Simulation summary

compound & case & theory & remark & result \\
\hline
vacant Si site near the SiO₂/Si(001) interface (structural model 3) & 3.3 Å into the Si from interface 2, at a site bonded to 4 Si & HISS & one site in one model; one charge is only metastable; a nearby site is lower; a lower state of another sort isn't counted; includes a wider rearrangement of the stack; the defect moves or rebonds away from this site; the same calculation in HSE06 missed its lab check & (0/-1) charge transition level above the Si VBM 1.44 eV \\
an N vacancy near the interface of Si3N4 on Si(001) & 2.1 Å into the amorphous Si3N4 from interface 1, at a site bonded to 3 Si & HISS & one site in one model; one charge is only metastable; the same calculation in HSE06 missed its lab check & (0/-1) charge transition level above the Si VBM 1.70 eV \\
vacant O site near the interface of the HfO₂/SiO₂ stack on the (001) face of Si & 0.5 Å into the amorphous SiO2 from interface 2, the first interface of SiO2 with HfO2, at a site bonded to 2 Hf + 1 Si & DFT (r2SCAN) & one site in one model; a metastable level in HSE06; a nearby site is lower; a lower state of another sort isn't counted; the same calculation in HSE06 missed its lab check & (+1/0) charge transition level above the Si VBM 0.03 eV \\
an O vacancy near the interface of Al2O3 on Si(001) & 6.7 Å into the amorphous Al2O3 from interface 1, the upper (001) face of Si against Al2O3, at a site bonded to 3 Al & TASK & one site in one model; includes a wider rearrangement of the stack; not converged with the cell's size; a lower structure may be missing; the same calculation in HSE06 missed its lab check & (+2/0) charge transition level above the Si VBM 0.45 eV \\